crystal  space group  case  method  ⁶⁹Ga quadrupole coupling constant [MHz]  net unpaired spin inside the atomic Voronoi polyhedron [electrons]
wurtzite GaN  P63mc, #186  defect pair of a manganese-on-gallium substitution and a calcium-on-gallium substitution (Mn(Ga)–Ca(Ga)), charge +1, spin 1, about Cs symmetry, nucleus: Ga with 4 N at 1.92 to 2.02 Å, 3.17 Å from the atom with the most spin, mean of 2 alike  r2SCAN on HSE06 geometries  22.2  0.009